Simulation summary

Crystal, Space group, Functional, Surface energy of the lowest termination of the easiest face [J/m²], Work function of the lowest termination of the easiest face [eV]
BaYS2, Fd-3m, r2SCAN, 0.52, 1.71